According to HISS, ScTa2Ru(010) surface (Immm) (thickness t = 4.5 Å) (remark: doubtful: it includes the strain energy of another functional's geometry) has a surface energy σ of 2.3 J/m2.
According to r2SCAN meta-GGA, GeSiCSn(100) surface (Pmm2) (thickness t = 16.2 Å) has a surface energy σ of 0.6 J/m2.
At the HSE06 hybrid DFT level, LaAgZn2(001) surface (Pnma) (thickness t = 5.1 Å) (remark: doubtful: it includes the strain energy of another functional's geometry) shows a surface energy σ of 0.9 J/m2.
At the r2SCAN meta-GGA level, SrAs(11-20) surface (P-6m2) (thickness t = 7.2 Å) shows a surface energy σ of 0.9 J/m2.
According to DFT (PBEsol), Ta2MoCrN4(11-20) surface (P-6m2) (thickness t = 5.7 Å) (remark: doubtful) has a surface energy σ of 2.4 J/m2.
At the HSE03 level, Mn3Co3Si2(11-20) surface (R3m) (thickness t = 3.9 Å) (remark: doubtful: it includes the strain energy of another functional's geometry) shows a surface energy σ of 1.4 J/m2.
At the HSE06 hybrid DFT level, Nb2CN(11-20) surface (P3m1) (thickness t = 4.6 Å) (remark: doubtful: it includes the strain energy of another functional's geometry) shows a surface energy σ of 2.8 J/m2.
At the HSE06 hybrid DFT level, the (100) surface of Cs2NbSeCl5 (I4mm) (3.6 Å film) shows a surface energy σ of 0.1 J/m2.
According to PET-OMat-S (machine-learned potential), W2Al5(100) surface (P4/mbm) (thickness t = 4.6 Å) has a surface energy σ of 1.9 J/m2.
At the DFT (PBEsol) level, Rh2AgSi(110) surface (P4/mmm) (thickness t = 8.1 Å) shows a surface energy σ of 1.9 J/m2.
According to r2SCAN meta-GGA, ordered Sr0.8Ca0.2O(110) surface (I4/m) (thickness t = 22.6 Å) has a surface energy σ of 1.0 J/m2.
According to HSE06 hybrid DFT, Nb2W2Mo(110) surface (Fmm2) (thickness t = 9.1 Å) (remark: doubtful: it includes the strain energy of another functional's geometry) has a surface energy σ of 3.3 J/m2.
At the PET-OMAD-S (machine-learned potential) level, Sc5Ir4Ga(110) surface (P4/mmm) (thickness t = 4.5 Å) shows a surface energy σ of 1.6 J/m2.
According to r2SCAN+rVV10, the (100) surface of CaHOF (Pmn21) (10.6 Å film) has a surface energy σ of 1.0 J/m2.
At the vdW-DF2 level, Rb2Co2NiS4(110) surface (Fmmm) (thickness t = 9.8 Å) (remark: doubtful: it includes the strain energy of another functional's geometry) shows a surface energy σ of 0.7 J/m2.
At the vdW-DF2 level, the (010) surface of Hg3SeTe2 (Imm2) (20.3 Å film) (remark: doubtful: it includes the strain energy of another functional's geometry) shows a surface energy σ of 0.1 J/m2.
According to rev-vdW-DF2, CsMo3Te3(10-10) surface (P6_3/m) (thickness t = 8.7 Å) (remark: doubtful: it includes the strain energy of another functional's geometry) has a surface energy σ of 0.2 J/m2.
At the HSE06 hybrid DFT level, the (110) surface of Mo5Pt4 (I4/mmm) (17.7 Å film) (remark: doubtful: it includes the strain energy of another functional's geometry) shows a surface energy σ of 2.3 J/m2.
At the DFT (PBEsol) level, the (001) surface of TiTaMo2 (Cmcm) (6.7 Å film) shows a surface energy σ of 2.7 J/m2.
According to MACE-MPA-0 (machine-learned potential), Ba2OsH6(111) surface (Fm-3m) (thickness t = 4.6 Å) has a surface energy σ of 0.4 J/m2.
According to DFT (PBEsol), V3W3Mo(100) surface (P-1) (thickness t = 9.2 Å) has a surface energy σ of 3.7 J/m2.
According to HSE06 hybrid DFT, the (100) surface of Ca6AuZn5 (Cmmm) (7.7 Å film) (remark: doubtful: it includes the strain energy of another functional's geometry) has a surface energy σ of 0.7 J/m2.
According to vdW-DF2, the (001) surface of Mg2PdSn2 (I41/amd) (4.9 Å film) (remark: doubtful: it includes the strain energy of another functional's geometry) has a surface energy σ of 0.4 J/m2.
At the HSE06 hybrid DFT level, YScN2(001) surface (I4_1/amd) (thickness t = 7.0 Å) shows a surface energy σ of 1.1 J/m2.